Calculated properties

r²SCAN predicts that V3Cr2Fe [P4/mmm] has a unscreened plasma energy of free electrons of 4.63 eV, a least unscreened plasma energy over polarisations of 4.40 eV, a lowest plasmon of 10.48 eV, a sunlight absorbed by an opaque piece of 42 %, a daylight through a 10 nm film of 16 % and a width of hyperbolic range of 0.00 eV.
r²SCAN gives rhombohedral Nb3Pt2Ti3 [No. 155] a unscreened plasma energy of free electrons of 3.50 eV, a lowest plasmon of 13.57 eV, a plasmonic quality −ε1/ε2 at 633 nm of 0.18, a sunlight absorbed by an opaque piece of 34 %, a daylight through a 10 nm film of 14 % and a width of hyperbolic range of 0.00 eV.